Zn₄Zr₅Sc [P4/mmm, tetragonal], (110) slab, 9.2 Å thick film / HISS / calculated band gap 0.00 eV
LaRhNiSnAs [P4/nmm], (100) surface, 6.4 Å film / vdW-DF-cx / calculated band gap 0.00 eV
CaRhIrSn2 [P4/nmm] / HSE06 / calculated band gap 0.00 eV
Sc₃GeN [P4/mbm, tetragonal], (100) slab, 9.1 Å thick film / HSE06 / calculated band gap 0.00 eV
Pt₃Ti₂Se₁₀ [C2/m, monoclinic], 2D form, 2 ML / HSE06+D3(BJ) / calculated band gap 0.72 eV
GaVHf [P4/nmm, tetragonal], (100) slab, 3.7 Å thick film / r²SCAN / calculated band gap 0.00 eV
TiKS₂ [R3̄m, rhombohedral] / PBEsol+DMFT / calculated band gap 0.00 eV
HgAsP [R3m], (11-20) surface, 5.2 Å film / HSE06 / calculated band gap 1.13 eV